Compound	Functional	Remark	ΦBn [eV]	ΦBp [eV]
Fd-3m Pd13Te3(110) on Fm-3m KCl(100), fit 2	r²SCAN+rVV10 with HSE06 band edges	this method failed a lab check: a barrier's change between two metals on one substrate	2.79	3.80
cobalt disilicide (111)/tetragonal zirconia(101) interface	r²SCAN+rVV10 with HSE06 band edges	this method failed a lab check: a barrier's change between two metals on one substrate	1.40	4.29
Ti₃InN(100)/lithium iodide (100) interface	r²SCAN+rVV10 with HSE06 band edges	this method failed a lab check: a barrier's change between two metals on one substrate	1.83	3.13
tantalum nitride on top of InGaAs₂(110)	r²SCAN with HSE06 band edges	this method failed a lab check: a barrier's change between two contacts on one III–V crystal; this method failed a lab check: a barrier's change between two nitrides or other such compounds on Si or Ge	0.0935	0.425